[DFT-r2SCAN] Y₂TaRu₃ [Cmmm, no. 65]: reflection dip wavelength λ_dip = 470 nm, reflectance at the local minimum of the reflection spectrum = 46 %
[DFT-r2SCAN] Pd₅CuAl₆ [Cmmm, no. 65]: reflection dip wavelength λ_dip = 550 nm, reflectance at the local minimum of the reflection spectrum = 25 %
[DFT-r2SCAN] ErNiP [P63/mmc]: reflection dip wavelength λ_dip = 400 nm, reflectance at the local minimum of the reflection spectrum = 27 %
[DFT-r2SCAN] FeCo7 [P4/mmm]: reflection dip wavelength λ_dip = 430 nm, reflectance at the local minimum of the reflection spectrum = 53 %
[DFT-r2SCAN] Y₂InSn₂ [P4/mbm, no. 127]: reflection dip wavelength λ_dip = 600 nm, reflectance at the local minimum of the reflection spectrum = 50 %
[DFT-r2SCAN] CaYMg₂ [P4/mmm, no. 123]: reflection dip wavelength λ_dip = 440 nm, reflectance at the local minimum of the reflection spectrum = 45 %
[r2SCAN+rVV10] La8Ge3PTe4 [R-3m]: reflection dip wavelength λ_dip = 620 nm, reflectance at the local minimum of the reflection spectrum = 29 %
[DFT-r2SCAN] Sr₂Pd₆As₃ [P-62m, no. 189]: reflection dip wavelength λ_dip = 510 nm, reflectance at the local minimum of the reflection spectrum = 50 %
[DFT-r2SCAN] La₂Sc₂O₅ [Imma, no. 74]: reflection dip wavelength λ_dip = 500 nm, reflectance at the local minimum of the reflection spectrum = 14 %
[DFT-r2SCAN] LaPdTl [P-62m, no. 189]: reflection dip wavelength λ_dip = 440 nm, reflectance at the local minimum of the reflection spectrum = 42 %
[DFT-r2SCAN] LaY₂PdPt₂Sn₃ [Amm2, no. 38]: reflection dip wavelength λ_dip = 500 nm, reflectance at the local minimum of the reflection spectrum = 44 %
[DFT-r2SCAN] Y₃Sc [P-6m2, no. 187]: reflection dip wavelength λ_dip = 670 nm, reflectance at the local minimum of the reflection spectrum = 52 %
[DFT-r2SCAN] Y4Pt5Cu [C2/m]: reflection dip wavelength λ_dip = 560 nm, reflectance at the local minimum of the reflection spectrum = 46 %
[DFT-r2SCAN] LaTaRu₂ [P4/mmm, no. 123]: reflection dip wavelength λ_dip = 490 nm, reflectance at the local minimum of the reflection spectrum = 49 %
[DFT-r2SCAN] Zr₆SnBi [Pm-3, no. 200]: reflection dip wavelength λ_dip = 480 nm, reflectance at the local minimum of the reflection spectrum = 43 %
[DFT-r2SCAN] IrGa₃ [Cmcm, no. 63]: reflection dip wavelength λ_dip = 490 nm, reflectance at the local minimum of the reflection spectrum = 46 %
[DFT-r2SCAN] L10 CrPt [P4/mmm]: reflection dip wavelength λ_dip = 640 nm, reflectance at the local minimum of the reflection spectrum = 48 %
[DFT-r2SCAN] Ti2VFe [P4/mmm]: reflection dip wavelength λ_dip = 390 nm, reflectance at the local minimum of the reflection spectrum = 50 %
[DFT-r2SCAN] Zr2Ir [I4/mcm]: reflection dip wavelength λ_dip = 700 nm, reflectance at the local minimum of the reflection spectrum = 53 %
[DFT-r2SCAN] Ta₁₁W [Cmmm, no. 65]: reflection dip wavelength λ_dip = 560 nm, reflectance at the local minimum of the reflection spectrum = 38 %
[DFT-r2SCAN] La₃NiSn [P6₃/mmc, no. 194]: reflection dip wavelength λ_dip = 470 nm, reflectance at the local minimum of the reflection spectrum = 46 %
[DFT-r2SCAN] Zr3Cu4Ge2 [P-62m]: reflection dip wavelength λ_dip = 560 nm, reflectance at the local minimum of the reflection spectrum = 50 %
[DFT-r2SCAN] ScTc₂Be₉ [P6₃/mmc, no. 194]: reflection dip wavelength λ_dip = 450 nm, reflectance at the local minimum of the reflection spectrum = 54 %
[DFT-r2SCAN] CrNbN [P4/nmm, no. 129]: reflection dip wavelength λ_dip = 730 nm, reflectance at the local minimum of the reflection spectrum = 46 %